DFT results

At the HSE06 level, Nb on Si's site in diamond cubic Si (Fd-3m) (charge 0, spin 1/2, about D2d symmetry, nucleus: Nb with 4 Si at 2.51 to 2.52 Å, part of the defect and with the most spin) (remark: transition-metal guests' couplings missed their lab check; much of the isotropic part may be the PAW potential's error; the PAW potential put a test molecule's isotropic part far off; the orbital term is left out, and may be large) shows an isotropic part of the ⁹³Nb hyperfine tensor of -31.7 MHz.